Calculated properties

- ordered Zr<sub>0.5</sub>Ti<sub>0.5</sub>N (space group Pmmn): DFT-PBE density of states within about 0.2 eV of the Fermi level 0.372 states/eV per atom
- CuSnO2 (space group P4mm), sheet, 3 layers: DFT (LDA) (remark: doubtful) density of states within about 0.2 eV of the Fermi level 0.315 states/eV per atom
- (001)-oriented C49 titanium disilicide surface, 5.4 Å thin film: DFT-PBE density of states within about 0.2 eV of the Fermi level 0.516 states/eV per atom
- (100)-oriented RuNbO<sub>4</sub> surface (space group Cmmm), 9.7 Å thin film: DFT-PBEsol density of states within about 0.2 eV of the Fermi level 0.808 states/eV per atom